Y2Ir3PdGa4 [P-4m2] by DFT (LDA) → density of states within about 0.4 eV of the Fermi level 0.548 states/eV per atom
Nb3WMo8 [Immm], (001) surface, 4.7 Å film by DFT-r2SCAN → work function 3.90 eV
rhombohedral AlInAsSb [No. 160], (112̄0) surface plane, 8.6 Å thick by r2SCAN+SOC (remark: doubtful: it includes the strain energy of another functional's geometry) → surface energy 0.51 J/m2
trigonal Al₆Cu₂NiPt [No. 156], Ga_Al (site 6 of 6), 1 out of 24 by PET-MAD-S 1.6 (machine-learned potential) → substitution energy 0.33 eV
monoclinic AgCaSr [No. 12], (0 0 1) surface plane, 21.7 Å thick by PBEsol+D3(BJ) → work function 2.76 eV
Nb2V3Fe [R-3m], Co substituting for Fe, 1 in 4 by DFT-PBEsol → density of states within about 0.4 eV of the Fermi level 1.091 states/eV per atom
orthorhombic ZnBaO₂ [No. 33], (1 1 0) surface plane, 9.6 Å thick by DFT-r2SCAN → electron affinity 0.94 eV
β-MoGe₂ [No. 139], (1 0 0) surface plane, 8.2 Å thick by DFT-HSE06 (remark: doubtful: it includes the strain energy of another functional's geometry) → surface energy 2.31 J/m2